{"compound": "SiPh(OMe)3 adsorbed on Si(100)-(2×1), with one OH and one H on each dimer, and every OH on the same side of the row", "system": "coverage 0.42 per nm², intact", "method": "r²SCAN+rVV10", "adsorption-induced deformation energy of the surface [eV]": 0.22, "adsorbate deformation energy [eV]": 0.11, "interaction energy of the strained adsorbate and surface in the distortion/interaction analysis [eV]": -1.24, "nonlocal dispersion component of E_ads [eV]": -0.46}